Calculations on barium calcium bromide (BaCa3Br8) in No. 166 with r2SCAN+rVV10 yield a layer thickness between outermost nuclei of 3.16 Å, a layer strain when freed of -1.2 %, a layer spacing in the crystal of 6.02 Å and a shortest contact between layers of 3.81 Å.